{"compound": "rock salt-type GaN:Sr,Ge (4.17% Sr, 4.17% Ge, relative to all cations)", "system": "stress-free, one quasi-random Ga44Sr2Ge2N48 cell", "method": "r²SCAN+rVV10", "effective coordination number of Ga": 5.8, "mean bond length of Ga [Å]": 2.110, "effective coordination number of Ge": 6.0, "mean bond length of Ge [Å]": 2.049, "effective coordination number of Sr": 6.0, "mean bond length of Sr [Å]": 2.373}